First-principles data

A nitrogen interstitial in bixbyite In2O3 (Ia-3, cubic) (charge 0, spin 1/2, about C1 symmetry, nucleus: In with 5 O at 2.11 to 2.21 Å and 1 N at 2.40 Å, 2.4 Å from the atom with the most spin) was studied in r²SCAN on HSE06 geometries (remark: the isotropic part lacks core polarization), where its A_iso(¹¹⁵In) equals 210 MHz and its anisotropic ¹¹⁵In hyperfine interaction constant b (A∥ = a + 2b) equals 18.8 MHz.